Simulation summary

crystal & space group & case & method & remark & calculated min. direct gap [eV] \\
\hline
SnGe$_3$(001) surface & Cmcm, orthorhombic & 4.2 Å film, hydrogen-capped & HSE06 hybrid DFT & - & 2.611 \\
CaY$_2$As$_2$(100) surface & P4/mbm, tetragonal & 7.8 Å film & sX-LDA & doubtful: the gap is so narrow that the bands may be crossed or inverted & 0.130 \\
RbSnCl$_2$I(110) surface & P2$_1$/m, monoclinic & 9.2 Å film & r2SCAN meta-GGA & - & 3.601 \\
ScAg2InO4 & P-3m1 & - & HSE12s & - & 3.457 \\
SbGaTe3 & P21/m & sheet, 1 layer & HSE06+D3 & - & 0.981 \\
BiAsS$_3$ & Pnma, orthorhombic & - & r2SCAN meta-GGA & - & 1.187 \\
InAlBSb$_3$(010) surface & Cm, monoclinic & 4.2 Å film & DFT-LDA & - & 1.295 \\
BiCoO$_3$ & Pnma, orthorhombic & - & HSE06 hybrid DFT & - & 1.872 \\
NaScGe2O6 pyroxene & - & (001) slab, slab thickness = 10.7 Å & DFT-LDA & - & 1.712 \\
BaCaCdAs$_2$ & Cmc2$_1$, orthorhombic & - & HSE06 hybrid DFT & - & 1.347 \\
Rb$_2$NiH$_4$ & - & (100)-oriented film, about 9 Å thick (on the ordered crystal's own axes), with Cl for the outermost H & HSE06 hybrid DFT & - & 2.887 \\
YMoN$_3$ & Pmc2$_1$, orthorhombic & - & r²SCAN+D3(BJ) & - & 1.822 \\